| Formula | Space group | Case | Method | Remark | Result |
|---|---|---|---|---|---|
| shorted FeCAP made of (111)-oriented Pca21 Hf0.5Zr0.5O2 and Ru(0001) electrodes | - | 6 cation planes thick, ordered alloy, hcp Ru strained to fit the film, abrupt single-domain model, polarization counted from cubic fluorite, with La in place of all the outermost cations and 1/2 O removed for each outermost cation at its top interface, polarized toward the top interface | r2SCAN+rVV10 | not checked against measurements | internal electric field along the film normal (positive along the polarization) 3.0 MV/cm |
| the gas-phase dissociation SiH3(dmae)⁺ (rearranged) → SiH3⁺ + dmae | - | dmae: 2-dimethylaminoethoxo | ωB97M-V//ωB97X-D3(BJ) | not checked against measurements | dissociation energy (T = 0 K) 5.10 eV |
| monoclinic HfO2 | P21/c | In on Hf's site next to interstitial H, charge 0, atom: In with 7 O at 2.09 to 2.38 Å, part of the defect | PBEsol ΔSCF on r2SCAN geometries | such values missed their lab check, which had only other elements | In 3d core-level binding energy shift relative to substitutional In on the Hf site in charge state -1 0.37 eV |
| an interstitial H2 molecule in amorphous InGaZnO4 of low density (4.75 g/cm³) | - | - | HSE06 hybrid DFT | a learned potential made the glass; not checked against measurements | std. dev. among sites neighboring voids of the lowest single-hop activation barrier from H2 to one metal-coordinated H plus a hydroxyl (charge 0) 0.08 eV |
| HfCl4 on the clean Ti-terminated TiN(111) surface | - | 1.08 intact molecules per nm² | r2SCAN+rVV10 | the program warned about an electronic state; partly dissociated, with a bond stretched by over 18%; may include a change of the slab's magnetic state; the slab's magnetism is unchecked; the slab's magnetism is probably much exaggerated; at best metastable, as a reacted form is lower in r2SCAN+rVV10 | Bader charge on the adsorbate (net, positive for electron loss) -2.05 e; work function shift upon adsorption -0.11 eV; adsorbate spin magnetic moment from Hirshfeld partitioning (absolute value) 0.14 μB |
| aqueous-phase [Cu(H2NSO3)(H2O)3] | - | roughly tetrahedral, singlet, ligand bound by 1 amide N; ligand, in any protonation state: sulfamate | ωB97M-V/SMD//B3LYP-D4 with no outer waters | - | Wiberg bond order from Cu to the ligand's amide N 0.19; Cu–O_w Wiberg bond index (min) 0.07; Cu–H₂O Wiberg bond order (highest value) 0.15 |
| orthorhombic Hf0.5Zr0.5O2 sandwiched between two TiN(111) electrodes with 5.6 extra O/nm² | - | Ti atom (bonded to 3 N at 2.08 to 2.09 Å and 2 O at 2.17 to 2.29 Å; 3.5 Å from the defect's centre; in the electrode's outer plane that the polarization points towards) at F on O's site (2.0 Å into the orthorhombic Hf0.5Zr0.5O2 from the electrode's outer plane that the polarization points towards) in a stack | PBEsol ΔSCF on r2SCAN geometries | atoms' shifts narrowly missed their lab check; one small model of the interface; the oxide has a head-to-head domain wall | binding energy of the titanium 2p3/2 core level from the Fermi energy, calibrated using one experimental line 455.13 eV; Ti 2p binding energy shift with respect to the average peak position within the electrode without the defect -0.47 eV; initial-state term of the Ti 2p XPS chemical shift, measured from the mean peak position within the electrode of the model without the defect -0.32 eV; ΔE_B(Ti 2p), final-state component, with zero at the mean line inside the electrode of the defect-free stack -0.15 eV |
| reaction H2O* + O* → 2 OH* on Si-terminated tetragonal MoSi2(112) | - | - | RPBE//rev-vdW-DF2 | not checked against measurements | energy change of the surface reaction, each species adsorbed on its own -1.58 eV |
| amorphous oxide of In and Zn in the atomic ratio 5:1 | - | O atom (bonded to 2 In and 1 Zn; to 3 In and 1 Zn without the defect; 2.20 Å from the defect) at interstitial H (charge -1; as a hydroxyl; nearest metals Zn at 2.4 Å, Zn at 2.5 Å, In at 2.7 Å, In at 2.7 Å and In at 3.5 Å) | HSE06 on r2SCAN geometries | such values missed their lab check; a learned potential made the glass; it may ionize in a larger cell; metals trap two of the electrons, and in HSE06 such forms are almost never as stable as charge +1; includes a lasting rearrangement of the glass | ¹⁷O quadrupolar coupling constant C_Q -4.07 MHz |
| aqueous oxidation of the Si-Si bond of SiH(OH)-SiH2 in the ring SiH(OH)(SiH2)4 (a cluster model of amorphous silicon) by H2O2 | - | multistep oxidation in 1 M etchant with 3 extra explicit solvent waters | r2SCAN-D4/SMD//B3LYP-D4 | this method missed its lab check | ΔG‡ at 25 °C (maximum rise in G from the reactants or any prior minimum) 54.7 kJ/mol; log10 of the per-bond transition state theory rate in s⁻¹ at 25 °C in 1 M etchant 3.2 |
| Ti(CH3)Cl surface species on an Al3Ti(110) slab with aluminum termination | - | - | optB88-vdW//rev-vdW-DF2 | the same calculation in rev-vdW-DF2 missed its lab check | reaction energy to form it from solid titanium and gaseous CH4, HCl and H2 -1.67 eV |
| ZrO2 with the monoclinic P21/c structure, Pb acceptors on 3.12% of the cation sublattice, O-site vacancies (1.56%) providing charge compensation | - | σ = 0, single SQS configuration, Zr31PbO63 | r2SCAN meta-GGA | not checked against measurements | orientationally averaged ε_∞ 4.92 |
| bare Ru(0001) | - | reaction Ru(chd)(CO)3 → Ru(chd)(CO)3* (between the inhibitors; Ru(chd)(CO)3 = tricarbonyl(1,3-cyclohexadiene)ruthenium) at a full inhibitor layer of ethanol (bound by EtOH → C2H5O* + ½ H2; 5.7 per nm²), less one molecule per cell,, 1.57 nm² cell | rev-vdW-DF2//r2SCAN+rVV10 | not checked against measurements; the top may be a constrained point on the way into the layer | apparent activation energy relative to the separated reactants 0.65 eV; E_a from the adsorbed state 1.26 eV |
| a Si dangling bond (backed by two Si and one O) with added OH near the interface of HfO2 on Si(001) | - | 0.5 Å into the Si from interface 1, the upper (001) face of Si against HfO2 | HSE06 hybrid DFT | one site in one model; the site was built around H, so may be tight; a lower structure may be missing; not checked against measurements | dissociation energy into the defect plus a free OH radical (positive if bound), charge 0 conserved 5.17 eV; binding energy (positive if bound) relative to a free OH radical (Fermi level at the VBM of Si) 4.88 eV; binding energy (positive if bound) relative to a free OH radical (Fermi level at mid-gap of Si) 5.17 eV; binding energy (positive if bound) relative to a free OH radical (Fermi level at the CBM of Si) 5.07 eV |
| P42/nmc-phase HfO2 whose cation sites are 6.25% Y and whose O sites are 1.56% vacant, the vacancies compensating the dopant | - | ε_xx = ε_yy = 0% referred to the polar phase's (111) plane, this phase's own lowest-energy orientation, one SQS realization, Hf30Y2O63 | r2SCAN+rVV10 | the tetragonal cell is distorted, and is tetragonal only on average | effective coordination of Y atoms 7.6; average length of bonds to Y 2.313 Å; effective coordination of Hf atoms 6.6; average length of bonds to Hf 2.132 Å; effective coordination of O atoms 3.3; average length of bonds to O 2.140 Å |
| gas-phase reaction Ga(OMe)3 + H2S → Ga(OMe)2(SH) + MeOH | - | - | transition-state theory on r2SCAN-D4//PBE0-D3(BJ) | not checked against measurements; the reactants first form a complex; the barrier from the reactants' complex may be much higher | log10 k_eff (s⁻¹) per molecule at 100 Pa co-reactant pressure and 200 °C 5.9; log10 k_eff (s⁻¹) per molecule at 100 Pa co-reactant pressure and 300 °C 5.3; log10 k_eff (s⁻¹) per molecule at 100 Pa co-reactant pressure and 400 °C 4.8 |
| beta-Si3N4 | P63/m | Y on Si's site, charge 0, spin 1/2, about Cs symmetry, nucleus: Si with 4 N at 1.73 to 1.75 Å, 3.32 Å from the atom with the most spin, mean of 4 alike | DD-PBE0 on HSE06 geometries | the isotropic part lacks core polarization | ²⁹Si Fermi contact term 4.19 MHz; ²⁹Si anisotropic hyperfine parameter b (with A∥ = a + 2b) -0.51 MHz |
| SiO2 film on the Si(001) substrate in model 3 | - | Si vacancy (charge +1; spin moment 1 μB; 0.6 Å into the Si from the interface; nearest its centre are O at 1.8 Å, Si at 1.8 Å and O at 1.8 Å) in a stack | PBEsol on HSE06 geometries | atoms' shifts narrowly missed their lab check; one small model of the interface; includes a wider rearrangement of the stack; atoms move off their sites; not converged with the cell's size | defect-induced initial-state ΔE_B(Si 2p) for one atom at a distance of 3.9 Å from the defect center 0.53 eV; defect-induced initial-state ΔE_B(Si 2p) for one atom at a distance of 4.0 Å from the defect center 0.57 eV; defect-induced initial-state ΔE_B(Si 2p) for one atom at a distance of 4.1 Å from the defect center 0.25 eV; defect-induced initial-state ΔE_B(O 1s) for one atom at a distance of 4.1 Å from the defect center 0.36 eV; defect-induced initial-state ΔE_B(Si 2p) for one atom at a distance of 4.3 Å from the defect center 0.89 eV |
| unpassivated CoO(100) surface | - | ligand transfer O* + SF4 → O-SF3* + F*, which hands F to a top Co atom (originally bonded to 5 O), surface unit cell of 1.42 nm² | rev-vdW-DF2//r2SCAN+rVV10 | not checked against measurements; a higher saddle may lie on the way; a surface atom is also pulled from its site | intrinsic activation energy (relative to the adsorbed reactant) 1.15 eV |
| Si | - | complex of substitutional germanium and a chromium interstitial, charge state +1, total spin 5/2, approximate point group C2v | PBEsol on HSE06 geometries | - | spin population summed over all Cr atoms 3.32 electrons; spin population summed over all Ge atoms 0.06 electrons; spin population summed over all Si atoms 1.62 electrons |
| encounter complex of NbCl5 and SiH2 preceding the gas-phase insertion that yields Nb(SiH2Cl)Cl4 | - | in the singlet electronic state | ωB97M-V//ωB97X-D3(BJ) | not checked against measurements | ΔH_298 with respect to the isolated reactants -112.0 kJ/mol |
| freestanding Hf0.5Zr0.5O2 membrane with (011) faces and 8 cation layers, derived from the polar oIII polymorph (Pca2_1) | - | spontaneous polarization along c, Hf/Zr/Hf/Zr plane sequence, top and bottom surfaces each with 5 H2O added per 37 Å² | r2SCAN+rVV10 | not checked against measurements | d_avg(OH–cation) for 3-fold coordination at the positive polar surface 2.24 Å; mean Bader charge on OH bonded to 3 cations at the positive polar face -0.69 e; mean Bader charge of H2O bound to no cations (at the polarization's positive face) -0.01 e; average length of the bond from H2O to its 1 coordinating metal ion at the positive polar termination 2.28 Å; average Bader charge q_B of H2O attached to 1 cation on the positively polarised face -0.01 e |
| AlN(0001) with 75% of the surface Al atoms bearing NH2 and 25% bearing NH3 | - | (ethylcyclopentadienyl)(pyrrolyl)ruthenium adsorbed, 1.00 nm² surface unit cell | r2SCAN+rVV10 | the polar slab has an unscreened field | change in the cell's dipole moment on adsorption (positive if its positive end points outward) 0.41 e Å; ZPE correction to the adsorption energy 0.02 eV; harmonic adsorption entropy at 250 °C and 1 bar -188 J/(mol K) |
| am-SiO2 with a surface F concentration of 4.1 at./nm² | - | C atom (in C4H8O; bonded to 2 H and 2 C; one of 2 alike) of reacted butanal (inserted into a surface Si-O bond), adsorbed at an areal density of 0.69/nm² | r2SCAN ΔSCF on r2SCAN+rVV10 geometries | its lab check passed, but had no case like this; one small patch, and a learned potential made the glass; the surface is metastable, as it has a lower form; other products may be lower | C 1s XPS binding energy referred to the vacuum level of the surface before adsorption and calibrated to a single measured peak 290.35 eV |